Q: What does MACE-MPA-0 (machine-learned potential) give for pilsenite (Bi4Te3) in R-3m, #166?
A: The formation energy is -0.21 eV atom⁻¹.

Q: What does MACE-MPA-0+D3(BJ) (machine-learned potential) give for In2SeS in R3m, #160 (remark: without LO-TO splitting)?
A: The ω_max(Γ) is 275 1/cm.

Q: What does PBE give for the (010) surface plane of baddeleyite-type HfO2 (7.8 Å thick film)?
A: The IP is 3.79 eV.

Task: estimate the PBE result for Cu_Ni (site 2 of 2) in Ni2HfTiO6 in R3, #146 (1 out of 8).
Answer: ΔE_sub 0.64 eV

Task: estimate the r2SCAN result for the (11-20) surface plane of CsLiS in P63/mmc, #194 (8.5 Å thick film).
Answer: nearest-neighbor distance averaged over all atoms 2.633 Å, film thickness (nucleus to nucleus) 7.218 Å and closest atom–atom distance 2.210 Å

Q: What does HSE06 give for RuPdSi2 in P21, #4?
A: The calculated band-gap energy is 0.00 eV.

Task: estimate the LDA (VWN) result for the (001) surface plane of NaCl-type CaSe (17.9 Å thick film) (remark: doubtful: it includes the strain energy of another functional's geometry).
Answer: surface energy γ 0.53 J/m2

Q: What does RPBE give for the (11-20) surface plane of TiCrC2 in R-3m, #166 (5.9 Å thick film) (remark: doubtful)?
A: The work function φ is 3.94 eV.